(-111) facet of monoclinic HfO₂ bearing 2.3 terminal and 6.9 bridging chlorine atoms per square nanometer, MoF6 adsorbed, 1.31 nm² cell, gas at 10 Pa
functional: transition-state theory on ωB97M-V//r²SCAN+rVV10
remark: not checked against measurements; includes the strain of a crowded layer
common logarithm of the fraction of sites occupied by the intact molecule at equilibrium at 250 °C, disregarding reactions: -8.9

bare Ru(0001), reaction Ru(tmm)(CO)3 → C7H5O3Ru* + H* (by C-H scission; Ru(tmm)(CO)3 = tricarbonyl(trimethylenemethane)ruthenium) at a full inhibitor layer of acetone (bound by acetone → C3H5O* + ½ H2; 4.4 per nm²), 1.57 nm² cell, gas at 10 Pa
functional: transition-state theory on r²SCAN+rVV10
remark: not checked against measurements; an unconfirmed saddle; assumes that the H is carried off; no path to this product was searched; the inhibitors move aside, over an unknown barrier; with estimated vibrations
common logarithm of the net per-site reaction rate in s⁻¹ at 150 °C, competition from other reactions ignored: -9.0
common logarithm of the net per-site reaction rate in s⁻¹ at 250 °C, competition from other reactions ignored: -7.5
common logarithm of the net per-site reaction rate in s⁻¹ at 350 °C, competition from other reactions ignored: -6.5

clean (100)-oriented TiN surface, reaction Ru(chd)(CO)3 → Ru(chd)(CO)2* + CO* (Ru(chd)(CO)3 = tricarbonyl(1,3-cyclohexadiene)ruthenium) at a full inhibitor layer of 3-hexyne (bound by hexyne → C6H9* + ½ H2; 2.8 per nm²), less one molecule per cell,, 1.78 nm² cell, gas at 10 Pa
functional: transition-state theory on optB88-vdW//r²SCAN+rVV10
remark: not checked against measurements; from a constrained structure, not a true saddle; with estimated vibrations
Arrhenius activation energy of the reaction from the adsorbed state at 250 °C: 0.94 eV
log10 of the first-order rate constant for reaction of the adsorbed species, in s⁻¹, at 250 °C: 4.0
log10(k_rev/s⁻¹) at 250 °C: 11.4
log10 of the gross forward rate per site in s⁻¹ at 250 °C, not corrected for the reverse reaction: -1.4

bare W(110), reaction Hf(NMe2)4 → C8H23HfN4* + H* (by C-H scission; Hf(NMe2)4 = tetrakis(dimethylamido)hafnium) at a full inhibitor layer of octylphosphonic acid (bound by OctPO3H2 → PC8H18O3* + ½ H2; 5.4 per nm²), less one molecule per cell,, 1.48 nm² cell, gas at 10 Pa
functional: transition-state theory on rev-vdW-DF2//r²SCAN+rVV10
remark: not checked against measurements; from a constrained structure, not a true saddle; the final products' energy is unknown; the inhibitors move aside, over an unknown barrier; the reference layer relaxed to a lower form; with estimated vibrations
common logarithm of the net per-site reaction rate in s⁻¹ at 150 °C, competition from other reactions ignored: -82.9
common logarithm of the net per-site reaction rate in s⁻¹ at 250 °C, competition from other reactions ignored: -68.4
common logarithm of the net per-site reaction rate in s⁻¹ at 350 °C, competition from other reactions ignored: -58.5